First-principles data

baddeleyite (ZrO2), defect pair of an oxygen vacancy and a chlorine-for-oxygen substitution, charge +2, spin 1/2, on the O site with 3 Zr at a mean 2.09 Å and the O site with 3 Zr at a mean 2.09 Å, about C1 symmetry, nucleus: Zr with 6 O at 2.03 to 2.29 Å and 1 Cl at 2.55 Å, 6.07 Å from the atom with the most spin | PBEsol on HSE06 geometries (remark: not checked against measurements) | quadrupole interaction constant eQV_zz/h for zirconium-91: -36.9 MHz